Simulation summary

| formula | case | method | remark | result |
|---|---|---|---|---|
| interstitial O near the interface of amorphous ZrO2 on amorphous Al2O3 | 2.6 Å into the amorphous Al2O3 from interface 2, bonded to 2 Al + 1 O at charge +2, bonded to 3 Al at charge -2 | HISS | one site in one model; a metastable level in HSE06; the defect moves or rebonds away from this site; its depth differs with its charge; the same calculation in HSE06 missed its lab check | (0/-1) charge transition level above the VBM of amorphous ZrO<sub>2</sub> 2.71 eV |
| an O vacancy with added N near the interface of amorphous ZrO2 on amorphous SiO2 | 0.3 Å into the amorphous ZrO2 from interface 1 | HISS | one site in one model; the same calculation in HSE06 missed its lab check | (+1/-1) charge transition level above the VBM of amorphous ZrO<sub>2</sub> 2.27 eV |